Cu2Al (space group Cmcm), (001) surface, 6.4 Å film by DFT (r2SCAN) -> mean density of states in a window of roughly ±0.2 eV centred on E_F 0.382 states/eV per atom
Ca3Pt4Si2(010) slab (space group C2/m), 6.4 Å thick film by DFT (r2SCAN) -> mean density of states in a window of roughly ±0.2 eV centred on E_F 0.457 states/eV per atom
IrRhCoAl3(110) slab (space group P4mm), 4.2 Å thick film by hybrid DFT (HSE06) (remark: doubtful) -> mean density of states in a window of roughly ±0.2 eV centred on E_F 0.377 states/eV per atom
Y3Zn2Ga (space group P-3m1) by vdW-DF -> mean density of states in a window of roughly ±0.2 eV centred on E_F 0.902 states/eV per atom
TiMo2 (space group I4/mmm) by DFT (r2SCAN) -> mean density of states in a window of roughly ±0.2 eV centred on E_F 0.778 states/eV per atom, average Fermi velocity 4.892 10⁵ m/s
Sr2Bi3(001) slab (space group Pnna), 9.9 Å thick film by DFT (r2SCAN) -> mean density of states in a window of roughly ±0.2 eV centred on E_F 0.434 states/eV per atom
Ni2AuGa(001) slab (space group Pmma), 12.3 Å thick film by DFT (PBEsol) -> mean density of states in a window of roughly ±0.2 eV centred on E_F 0.513 states/eV per atom
YCoSn(100) slab (space group Pnma), 14.4 Å thick film by r2SCAN+rVV10 -> mean density of states in a window of roughly ±0.2 eV centred on E_F 0.642 states/eV per atom
Ti3Fe2Pd, (110) film, about 8 Å thick (on the ordered crystal's own axes), with Ru for the outermost Fe by AM05 -> mean density of states in a window of roughly ±0.2 eV centred on E_F 0.881 states/eV per atom
Ba2IrO4(100) slab (space group I4/mmm), 10.0 Å thick film by DFT-LDA -> mean density of states in a window of roughly ±0.2 eV centred on E_F 0.674 states/eV per atom
Mg3Y3Au2Ga(10-10) slab (space group P-62m), 6.6 Å thick film by DFT (r2SCAN) -> mean density of states in a window of roughly ±0.2 eV centred on E_F 0.956 states/eV per atom
FePdP (space group P4/nmm), (100) surface, 7.2 Å film by r2SCAN+rVV10 -> mean density of states in a window of roughly ±0.2 eV centred on E_F 0.586 states/eV per atom, maximum site-projected spin moment 2.635 Bohr magnetons
VCr2Mn(110) slab (space group F-43m), 10.0 Å thick film by DFT (r2SCAN) (remark: doubtful: the run may have ended in a false, metastable or unconverged electronic or spin state) -> mean density of states in a window of roughly ±0.2 eV centred on E_F 0.658 states/eV per atom, spin polarization ratio near the Fermi energy 23.91 %, maximum site-projected spin moment 3.689 Bohr magnetons
Ni7GaP2(100) slab (space group I4/mmm), 5.4 Å thick film by r2SCAN+rVV10 -> mean density of states in a window of roughly ±0.2 eV centred on E_F 0.571 states/eV per atom
hcp Co (space group P63/mmc), (0001) surface, 13.9 Å film by DFT-LDA -> mean density of states in a window of roughly ±0.2 eV centred on E_F 0.890 states/eV per atom, spin polarization ratio near the Fermi energy -53.63 %, maximum site-projected spin moment 1.682 Bohr magnetons, E_MCA (positive: easy axis, negative: easy plane) 0.028 meV per atom, MCA energy per film area (positive: easy axis, negative: easy plane) 0.616 mJ/m², orbital moment m_orb of the most strongly magnetic element 0.066 Bohr magnetons
YAu2Al2(100) slab (space group I4/mmm), 8.2 Å thick film by hybrid DFT (HSE06) (remark: doubtful) -> mean density of states in a window of roughly ±0.2 eV centred on E_F 0.393 states/eV per atom
Pd8AuSn2(010) slab (space group Immm), 10.8 Å thick film by hybrid DFT (HSE06) -> mean density of states in a window of roughly ±0.2 eV centred on E_F 0.302 states/eV per atom
Hf2TaRu(110) slab (space group P4/mmm), 11.3 Å thick film by DFT (PBEsol) -> mean density of states in a window of roughly ±0.2 eV centred on E_F 0.941 states/eV per atom
IrIn2 (space group I4/mcm), (101) surface, 6.4 Å film by DFT (r2SCAN) -> mean density of states in a window of roughly ±0.2 eV centred on E_F 0.470 states/eV per atom
V3C2(0001) slab (space group R-3c), 6.8 Å thick film by DFT (r2SCAN) -> mean density of states in a window of roughly ±0.2 eV centred on E_F 0.295 states/eV per atom, spin polarization ratio near the Fermi energy 42.98 %, maximum site-projected spin moment 1.048 Bohr magnetons
YRuSi (space group P4/nmm) by OFR2 -> mean density of states in a window of roughly ±0.2 eV centred on E_F 0.632 states/eV per atom
Hf2Ni2Ga, film with its surfaces parallel to the (101) planes, thickness: approx. 12 Å, indexing: ordered cell by DFT (r2SCAN) -> mean density of states in a window of roughly ±0.2 eV centred on E_F 0.693 states/eV per atom
AuZn5 (space group P-62m), (10-10) surface, 8.2 Å film by DFT (r2SCAN) (remark: doubtful) -> mean density of states in a window of roughly ±0.2 eV centred on E_F 0.289 states/eV per atom
GeSiCSn(010) slab (space group Pmm2), 13.2 Å thick film by BEEF-vdW -> mean density of states in a window of roughly ±0.2 eV centred on E_F 0.203 states/eV per atom
Ru2AuAl3 (space group P4/mmm), (110) surface, 6.5 Å film by DFT (PBEsol) (remark: doubtful) -> mean density of states in a window of roughly ±0.2 eV centred on E_F 0.556 states/eV per atom
ErPdGa(001) slab (space group Pnma), 3.8 Å thick film by DFT (PBEsol) -> mean density of states in a window of roughly ±0.2 eV centred on E_F 2.982 states/eV per atom, maximum site-projected spin moment 2.407 Bohr magnetons
In2CoNiSb2, film with its surfaces parallel to the (11-20) planes, around 9 Å thick, {110} surface in the parent cubic setting, substitutional Cu on the outermost Co sites by DFT (r2SCAN) -> mean density of states in a window of roughly ±0.2 eV centred on E_F 0.345 states/eV per atom
CaLaSe2(001) slab (space group I41/amd), 8.9 Å thick film by DFT (PBEsol) (remark: doubtful: the k-mesh, or the interpolation on it, may be too coarse) -> mean density of states in a window of roughly ±0.2 eV centred on E_F 0.316 states/eV per atom
CaZn2AlSi (space group I-4m2), (100) surface, 4.0 Å film by r2SCAN+rVV10 (remark: doubtful) -> mean density of states in a window of roughly ±0.2 eV centred on E_F 0.650 states/eV per atom
Mg5HfAg4(110) slab (space group P4/mmm), 6.7 Å thick film by DFT (PBEsol) -> mean density of states in a window of roughly ±0.2 eV centred on E_F 0.523 states/eV per atom
Sc2Hf3N4 (space group P-3m1), (10-10) surface, 11.0 Å film by DFT (PBEsol) -> mean density of states in a window of roughly ±0.2 eV centred on E_F 0.520 states/eV per atom
Ni4ZnO5, film with its surfaces parallel to the (001) planes, roughly 7 Å in thickness, corresponding to a {110} face of the cubic parent by PBEsol+SOC (remark: not the ground state) -> mean density of states in a window of roughly ±0.2 eV centred on E_F 0.670 states/eV per atom, maximum site-projected spin moment 1.283 Bohr magnetons, maximum magnitude of the site-projected orbital moment 0.168 Bohr magnetons